transition-state theory with Eckart tunneling on r2SCAN-D4//ωB97X-D3(BJ) run on gas-phase protolysis MoCp2Cl2 + HCOOH → Mo(HCOO)CpCl2 + CpH (remark: the same calculation in ωB97M-V missed its lab check on rates; needs a change of spin, so may be far slower; another path, which needs no crossing of spins, may set the rate) finished: log10 of the rate constant in cm³ molecule⁻¹ s⁻¹ (100 °C, triplet path, high-pressure limit) = -24.3, log10 of the rate constant in cm³ molecule⁻¹ s⁻¹ (200 °C, triplet path, high-pressure limit) = -22.3, log10 of the rate constant in cm³ molecule⁻¹ s⁻¹ (300 °C, triplet path, high-pressure limit) = -20.9, log10 of the rate constant in cm³ molecule⁻¹ s⁻¹ (400 °C, triplet path, high-pressure limit) = -19.9
transition-state theory with Eckart tunneling on ωB97M-V//ωB97X-D3(BJ) run on gas-phase protonolysis of the Cp ligand of Ir(cod)Cp by CH3OH, forming Ir(CH3O)(cod) and CpH, cod: 1,5-cyclooctadiene (remark: this method missed its lab check on rates) finished: log10 of the rate constant in cm³ molecule⁻¹ s⁻¹ (100 °C, high-pressure limit) = -35.5, log10 of the rate constant in cm³ molecule⁻¹ s⁻¹ (200 °C, high-pressure limit) = -29.8, log10 of the rate constant in cm³ molecule⁻¹ s⁻¹ (300 °C, high-pressure limit) = -26.3, log10 of the rate constant in cm³ molecule⁻¹ s⁻¹ (400 °C, high-pressure limit) = -24.4
transition-state theory with Eckart tunneling on r2SCAN-D4//ωB97X-D3(BJ) run on the gas-phase abstraction Ru(cod)(CO)3 + CH3 → Ru(cyclo[CH2CH2CHCHCH2CHCHCH])(CO)3 + CH4, cod: 1,5-cyclooctadiene (remark: not checked against measurements) finished: log10 of the rate constant in cm³ molecule⁻¹ s⁻¹ (100 °C, high-pressure limit) = -14.7, log10 of the rate constant in cm³ molecule⁻¹ s⁻¹ (200 °C, high-pressure limit) = -14.5, log10 of the rate constant in cm³ molecule⁻¹ s⁻¹ (300 °C, high-pressure limit) = -14.2, log10 of the rate constant in cm³ molecule⁻¹ s⁻¹ (400 °C, high-pressure limit) = -14.1
transition-state theory with Eckart tunneling on CCSD(T)//ωB97X-D3(BJ) run on homogeneous gas reaction in which ZnCl2 and SiH2I2 swap ligands to yield ZnClI and SiH2ClI (remark: not checked against measurements; its basis overbinds saddles with such heavy atoms, so the barrier is probably too low) finished: log10 of the rate constant in cm³ molecule⁻¹ s⁻¹ (100 °C, high-pressure limit) = -19.8, log10 of the rate constant in cm³ molecule⁻¹ s⁻¹ (200 °C, high-pressure limit) = -18.5, log10 of the rate constant in cm³ molecule⁻¹ s⁻¹ (300 °C, high-pressure limit) = -17.7, log10 of the rate constant in cm³ molecule⁻¹ s⁻¹ (400 °C, high-pressure limit) = -17.1
transition-state theory with Eckart tunneling on PBE0-D3(BJ)//ωB97X-D3(BJ) run on homogeneous gas reaction CuI + SiCl2 → Cu(SiCl2I) (bond insertion) (remark: the same calculation in ωB97M-V missed its lab check on rates; in ωB97M-V at 300 °C it's limited by collisions, so only an upper bound; overstated, as the saddle lies below the reactants; may be far slower at low pressure) finished: log10 of the rate constant in cm³ molecule⁻¹ s⁻¹ (100 °C, high-pressure limit) = -9.6, log10 of the rate constant in cm³ molecule⁻¹ s⁻¹ (200 °C, high-pressure limit) = -9.5, log10 of the rate constant in cm³ molecule⁻¹ s⁻¹ (300 °C, high-pressure limit) = -9.5, log10 of the rate constant in cm³ molecule⁻¹ s⁻¹ (400 °C, high-pressure limit) = -9.4
transition-state theory with Eckart tunneling on PW6B95-D3(BJ)//ωB97X-D3(BJ) run on the gas-phase protolysis WO2Cl2 + (CH3)3CNH2 → WO2((CH3)3CNH)Cl + HCl (remark: the same calculation in ωB97M-V missed its lab check on rates) finished: log10 of the rate constant in cm³ molecule⁻¹ s⁻¹ (100 °C, high-pressure limit) = -20.4, log10 of the rate constant in cm³ molecule⁻¹ s⁻¹ (200 °C, high-pressure limit) = -19.4, log10 of the rate constant in cm³ molecule⁻¹ s⁻¹ (300 °C, high-pressure limit) = -18.7, log10 of the rate constant in cm³ molecule⁻¹ s⁻¹ (400 °C, high-pressure limit) = -18.2
transition-state theory with Eckart tunneling on PBE0-D3(BJ)//ωB97X-D3(BJ) run on gas-phase oxygen transfer Rh(MeCp) + N2O → RhO(MeCp) + N2 (remark: the same calculation in ωB97M-V missed its lab check on rates; needs a change of spin, so may be far slower; overstated, as the saddle lies below the reactants; a far lower saddle may exist) finished: log10 of the rate constant in cm³ molecule⁻¹ s⁻¹ (100 °C, triplet path, high-pressure limit) = -10.0, log10 of the rate constant in cm³ molecule⁻¹ s⁻¹ (200 °C, triplet path, high-pressure limit) = -10.7, log10 of the rate constant in cm³ molecule⁻¹ s⁻¹ (300 °C, triplet path, high-pressure limit) = -11.2, log10 of the rate constant in cm³ molecule⁻¹ s⁻¹ (400 °C, triplet path, high-pressure limit) = -11.5
transition-state theory with Eckart tunneling on CCSD(T)//ωB97X-D3(BJ) run on reaction of TaBr4I with HI to form TaBr3I2 and HBr in the gas phase (remark: the same calculation in ωB97M-V missed its lab check on rates; its basis overbinds saddles with such heavy atoms, so the barrier is probably too low) finished: log10 of the rate constant in cm³ molecule⁻¹ s⁻¹ (100 °C, high-pressure limit) = -16.4, log10 of the rate constant in cm³ molecule⁻¹ s⁻¹ (200 °C, high-pressure limit) = -15.9, log10 of the rate constant in cm³ molecule⁻¹ s⁻¹ (300 °C, high-pressure limit) = -15.5, log10 of the rate constant in cm³ molecule⁻¹ s⁻¹ (400 °C, high-pressure limit) = -15.2
transition-state theory with Eckart tunneling on r2SCAN-D4//ωB97X-D3(BJ) run on gas-phase abstraction Ti(CH3)2Cp2 + O → Ti(CH2)(CH3)Cp2 + OH (remark: not checked against measurements) finished: log10 of the rate constant in cm³ molecule⁻¹ s⁻¹ (100 °C, high-pressure limit) = -9.2, log10 of the rate constant in cm³ molecule⁻¹ s⁻¹ (200 °C, high-pressure limit) = -9.2, log10 of the rate constant in cm³ molecule⁻¹ s⁻¹ (300 °C, high-pressure limit) = -9.2, log10 of the rate constant in cm³ molecule⁻¹ s⁻¹ (400 °C, high-pressure limit) = -9.2
transition-state theory with Eckart tunneling on PW6B95-D3(BJ)//ωB97X-D3(BJ) run on homogeneous gas reaction in which SiH(CH2CH3)2(CH3) and Zn(C2H5)2 swap ligands to yield SiH(CH2CH3)3 and Zn(C2H5)(CH3) (remark: not checked against measurements) finished: log10 of the rate constant in cm³ molecule⁻¹ s⁻¹ (100 °C, high-pressure limit) = -41.3, log10 of the rate constant in cm³ molecule⁻¹ s⁻¹ (200 °C, high-pressure limit) = -36.2, log10 of the rate constant in cm³ molecule⁻¹ s⁻¹ (300 °C, high-pressure limit) = -32.8, log10 of the rate constant in cm³ molecule⁻¹ s⁻¹ (400 °C, high-pressure limit) = -30.4
transition-state theory with Eckart tunneling on r2SCAN-D4//ωB97X-D3(BJ) run on the gas-phase protolysis Ti(N(CH3)2)4 + CH3CH(CH3)OH → Ti(CH3CH(CH3)O)(N(CH3)2)3 + HN(CH3)2 (remark: the same calculation in ωB97M-V missed its lab check on rates; overstated, as the saddle lies below the reactants) finished: log10 of the rate constant in cm³ molecule⁻¹ s⁻¹ (100 °C, high-pressure limit) = -14.6, log10 of the rate constant in cm³ molecule⁻¹ s⁻¹ (200 °C, high-pressure limit) = -15.0, log10 of the rate constant in cm³ molecule⁻¹ s⁻¹ (300 °C, high-pressure limit) = -15.2, log10 of the rate constant in cm³ molecule⁻¹ s⁻¹ (400 °C, high-pressure limit) = -15.3
transition-state theory with Eckart tunneling on PW6B95-D3(BJ)//ωB97X-D3(BJ) run on reaction of SiHCl3 with CH3C(O)OH to form SiCl3OC(CH3)(O) and H2 in the gas phase (remark: the same calculation in ωB97M-V missed its lab check on rates) finished: log10 of the rate constant in cm³ molecule⁻¹ s⁻¹ (100 °C, high-pressure limit) = -26.2, log10 of the rate constant in cm³ molecule⁻¹ s⁻¹ (200 °C, high-pressure limit) = -23.9, log10 of the rate constant in cm³ molecule⁻¹ s⁻¹ (300 °C, high-pressure limit) = -22.3, log10 of the rate constant in cm³ molecule⁻¹ s⁻¹ (400 °C, high-pressure limit) = -21.2